DFT results

trigonal MgZn₃S₃Te (space group P3m1), using the CdZn₃S₃Te cell parameters; evGW@r2SCAN; computed smallest direct gap: 1.735 eV
monoclinic AgBrCl (space group P2₁/m), uniaxial strain ε = -1% along [010]; r2SCAN+D3(BJ); lattice constant a: 6.750 Å; lattice constant b: 3.616 Å; lattice constant c: 6.975 Å; density: 4.827 g/cm³; mean distance to the nearest neighbour: 2.512 Å; shortest distance from Cl to its first shell of neighbours: 2.476 Å
monoclinic SnPbZn₂SeTe₃ (space group Pm); DFT (LDA); elastic Debye temperature: 178.1 K
monoclinic BaPbC₄N₄S₄ (space group C2); DFT (r2SCAN); mean distance from Pb to its 4 nearest neighbours: 2.688 Å; mean distance from Ba to its 4 nearest neighbours: 2.831 Å